## GaAlNAs [Pmn21], (100) surface, 8.7 Å film
r2SCAN results
avg. NN distance rNN: 2.024 angstrom
extent of the slab's atomic coordinates along the surface normal: 8.170 angstrom
smallest interatomic separation: 1.802 angstrom

## molybdenum ruthenium silicide (MoRu3Si2), thin (110)-oriented layer, slab thickness of about 8 Å, indexed in the ordered cell, Ru atoms nearest the surface replaced with Pt
PBEsol results
avg. NN distance rNN: 2.456 angstrom
thickness d from the bottommost to the topmost atom: 6.558 angstrom
distance from a substituted site to the nearest host atom in the film: 2.399 angstrom

## Pt-Ni compound Pt5Ni7 [C2/m], (001) facet, film thickness 16.4 Å
PBEsol results
avg. NN distance rNN: 2.518 angstrom
extent of the slab's atomic coordinates along the surface normal: 14.81 angstrom
smallest interatomic separation: 2.458 angstrom

## Ga3AlBAs5 [Cm], (010) surface, 3.9 Å film
HSE06 results
avg. NN distance rNN: 2.240 angstrom
extent of the slab's atomic coordinates along the surface normal: 2.932 angstrom
smallest interatomic separation: 1.980 angstrom

## Ti-Cu compound TiCu2 [Cmcm], (010) facet, film thickness 6.8 Å
PBEsol results
avg. NN distance rNN: 2.512 angstrom
extent of the slab's atomic coordinates along the surface normal: 4.733 angstrom
smallest interatomic separation: 2.486 angstrom

## IrNi4, (100) film, about 8 Å thick ({310} on the underlying cubic axes), with Pt for the outermost Ni
PBEsol results
avg. NN distance rNN: 2.471 angstrom
thickness d from the bottommost to the topmost atom: 7.853 angstrom
distance from a substituted site to the nearest host atom in the film: 2.491 angstrom

## CN2Nb2Ti(110) slab [I4/mmm], film thickness 8.7 Å
r2SCAN results
avg. NN distance rNN: 2.126 angstrom
extent of the slab's atomic coordinates along the surface normal: 6.802 angstrom
smallest interatomic separation: 2.094 angstrom

## Tm-In compound TmIn3 [Pm-3m], (111) facet, film thickness 5.3 Å
PBEsol results
avg. NN distance rNN: 3.056 angstrom
extent of the slab's atomic coordinates along the surface normal: 2.798 angstrom
smallest interatomic separation: 3.036 angstrom

## La2CrO6 [C2/c], (001) surface, 12.0 Å film
HSE06 results
avg. NN distance rNN: 1.927 angstrom
extent of the slab's atomic coordinates along the surface normal: 10.88 angstrom
smallest interatomic separation: 1.611 angstrom

## nickel copper antimonide (NiCuSb2) [P-3m1], (10-10) facet, film thickness 14.0 Å
r2SCAN results
avg. NN distance rNN: 2.542 angstrom
extent of the slab's atomic coordinates along the surface normal: 12.58 angstrom
smallest interatomic separation: 2.491 angstrom

## AsHgP(11-20) slab [P3m1], film thickness 10.5 Å
PBEsol results
avg. NN distance rNN: 2.528 angstrom
extent of the slab's atomic coordinates along the surface normal: 8.732 angstrom
smallest interatomic separation: 2.325 angstrom

## lanthanum nitride (LaN2) [Fm-3m], (110) facet, film thickness 8.1 Å
r2SCAN results
avg. NN distance rNN: 1.938 angstrom
extent of the slab's atomic coordinates along the surface normal: 5.974 angstrom

## ordered Hf0.25Ti0.75As0.5P0.5(11-20) slab [P3m1], film thickness 8.9 Å
r2SCAN results
avg. NN distance rNN: 2.427 angstrom
extent of the slab's atomic coordinates along the surface normal: 7.582 angstrom
smallest interatomic separation: 2.327 angstrom

## CdCl6KSb(11-20) slab [P312], film thickness 13.7 Å
r2SCAN results
avg. NN distance rNN: 2.573 angstrom
extent of the slab's atomic coordinates along the surface normal: 12.64 angstrom
smallest interatomic separation: 2.391 angstrom

## Ru2CoNi2Al5 [P4mm], (110) surface, 6.2 Å film
r2SCAN results
avg. NN distance rNN: 2.468 angstrom
extent of the slab's atomic coordinates along the surface normal: 4.231 angstrom
smallest interatomic separation: 2.345 angstrom

## C4Hf5N(100) slab [C2/m], film thickness 4.7 Å
r2SCAN results
avg. NN distance rNN: 2.083 angstrom
extent of the slab's atomic coordinates along the surface normal: 3.461 angstrom
smallest interatomic separation: 2.044 angstrom

## magnesium nickel arsenide (Mg2Ni3As) [P63/mmc], (10-10) facet, film thickness 4.3 Å
r2SCAN results
avg. NN distance rNN: 2.468 angstrom
extent of the slab's atomic coordinates along the surface normal: 2.954 angstrom
smallest interatomic separation: 2.335 angstrom

## cesium yttrium tin chloride (CsYSnCl6) [P312], (11-20) facet, film thickness 10.8 Å
PBEsol results
avg. NN distance rNN: 2.660 angstrom
extent of the slab's atomic coordinates along the surface normal: 10.30 angstrom
smallest interatomic separation: 2.483 angstrom

## cadmium cobalt fluoride (CdCo2F6) [P-31m], (10-10) facet, film thickness 4.5 Å
HSE06 results
avg. NN distance rNN: 1.949 angstrom
extent of the slab's atomic coordinates along the surface normal: 3.230 angstrom
smallest interatomic separation: 1.886 angstrom

## palladium gold telluride (Pd5Au2Te) [I4/mmm], (100) facet, film thickness 8.1 Å
r2SCAN results
avg. NN distance rNN: 2.704 angstrom
extent of the slab's atomic coordinates along the surface normal: 6.222 angstrom
smallest interatomic separation: 2.663 angstrom

## Al2InIr2NiTi3(010) slab [Amm2], film thickness 12.5 Å
r2SCAN results
avg. NN distance rNN: 2.529 angstrom
extent of the slab's atomic coordinates along the surface normal: 10.96 angstrom
smallest interatomic separation: 2.418 angstrom

## As3Ga6P2Sb(010) slab [Cm], film thickness 12.0 Å
HSE06 results
avg. NN distance rNN: 2.396 angstrom
extent of the slab's atomic coordinates along the surface normal: 10.68 angstrom
smallest interatomic separation: 2.296 angstrom

## zirconium gold carbide (Zr2AuC) [Cmcm], (001) facet, film thickness 7.0 Å
r2SCAN results
avg. NN distance rNN: 2.402 angstrom
extent of the slab's atomic coordinates along the surface normal: 4.771 angstrom
smallest interatomic separation: 2.259 angstrom

## Ta-Pt-Al compound Ta2PtAl3 [P63/mmc], (10-10) facet, film thickness 13.4 Å
r2SCAN results
avg. NN distance rNN: 2.602 angstrom
extent of the slab's atomic coordinates along the surface normal: 12.24 angstrom
smallest interatomic separation: 2.400 angstrom